Simulation summary

## RuLiRbF6 (space group P312, No. 149)
r2SCAN results
magnetic moment per atom: 0.22 Bohr magnetons per atom

## AlCo2Si, (110) thin film, ~8 Å thick, indexed on the ordered crystal's axes, outermost Al replaced by Ga
r2SCAN results
magnetic moment per atom: 0.37 Bohr magnetons per atom

## K2IrBr6 (potassium hexabromoiridate(IV)) (space group C2/m, No. 12), (001) surface, 17.8-Å-thick slab
TM results
magnetic moment per atom: 0.11 Bohr magnetons per atom

## scheelite europium orthovanadate, (001) surface, 5.7-Å-thick slab
r2SCAN results
magnetic moment per atom: 1.00 Bohr magnetons per atom